At the revPBE+D3(BJ) level, hcp Cd (-4.5% isotropic strain within the (10-10) plane) shows a D(E) averaged from about 0.2 eV below to about 0.2 eV above E_F of 0.307 states/eV per atom.
At the PBE+D3(BJ) level, NbPF (space group P-6m2) shows a D(E) averaged from about 0.2 eV below to about 0.2 eV above E_F of 0.427 states/eV per atom.
At the PW91 level, orthorhombic NiCoW2 (space group Pmmm) shows a D(E) averaged from about 0.2 eV below to about 0.2 eV above E_F of 0.734 states/eV per atom and a ⟨v_F⟩ of 3.760 10⁵ m/s.
According to PBEsol, orthorhombic MoNbC2 (space group Pmm2) (-0.5% isotropic strain within the (001) plane) has a D(E) averaged from about 0.2 eV below to about 0.2 eV above E_F of 0.620 states/eV per atom, a ⟨v_F⟩ of 3.643 10⁵ m/s, a strain energy per atom of 1.195 meV atom⁻¹ and an average of the two in-plane principal stresses (tension taken as positive) of -3.490 GPa.
At the PBEsol level, monoclinic Ni4SiGe3 (space group Pm) (+2% [010] uniaxial strain) shows a D(E) averaged from about 0.2 eV below to about 0.2 eV above E_F of 0.289 states/eV per atom and a σ (uniaxial, tension positive) of 2.088 GPa.
At the optB88-vdW level, hexagonal ZnIr (space group P63/mmc) (remark: doubtful) shows a D(E) averaged from about 0.2 eV below to about 0.2 eV above E_F of 0.647 states/eV per atom and a ⟨v_F⟩ of 5.858 10⁵ m/s.
At the WC level, hexagonal close-packed Os shows a D(E) averaged from about 0.2 eV below to about 0.2 eV above E_F of 0.583 states/eV per atom and a ⟨v_F⟩ of 7.882 10⁵ m/s.
According to SCAN, orthorhombic CoTiGe2 (space group Pmn21) has a D(E) averaged from about 0.2 eV below to about 0.2 eV above E_F of 0.570 states/eV per atom.
At the PBEsol level, tetragonal Zr2HfCN2 (space group I4mm) (+0.8% isotropic strain within the (001) plane) shows a D(E) averaged from about 0.2 eV below to about 0.2 eV above E_F of 0.272 states/eV per atom.
According to RPBE, trigonal Bi2Sn3 (space group P-3m1) (lattice parameters set to Pb3Bi2 values) (remark: doubtful) has a D(E) averaged from about 0.2 eV below to about 0.2 eV above E_F of 0.448 states/eV per atom.
According to optB88-vdW, rhombohedral ZnNi4Mn2Si (space group R-3m) has a D(E) averaged from about 0.2 eV below to about 0.2 eV above E_F of 0.629 states/eV per atom, a spin polarisation in the vicinity of the Fermi level of -23.42 % and a largest on-site spin moment of 3.211 μB.
According to PBEsol, trigonal Ti3CN2 (space group P-3m1) (+1.5% isotropic strain within the (11-20) plane) (remark: doubtful: the k-mesh, or the interpolation on it, may be too coarse) has a D(E) averaged from about 0.2 eV below to about 0.2 eV above E_F of 0.396 states/eV per atom.
According to PBE, SrHfZn2Sb4 (space group P4mm) (at 2 GPa) has a D(E) averaged from about 0.2 eV below to about 0.2 eV above E_F of 0.469 states/eV per atom.
At the r2SCAN level, SnSi3C2Ge2 (space group Pmm2) (+1% biaxial strain in the (001) plane) shows a D(E) averaged from about 0.2 eV below to about 0.2 eV above E_F of 0.204 states/eV per atom, a strain energy per atom of 1.963 meV atom⁻¹ and an average of the two in-plane principal stresses (tension taken as positive) of 1.894 GPa.
At the vdW-DF-cx level, hexagonal MoTaSe2Te2 (space group P-6m2) (+2.4% isotropic strain within the (0001) plane) shows a D(E) averaged from about 0.2 eV below to about 0.2 eV above E_F of 0.629 states/eV per atom.
According to SCAN, trigonal TaLi2O2 (space group P-3m1) has a D(E) averaged from about 0.2 eV below to about 0.2 eV above E_F of 0.166 states/eV per atom.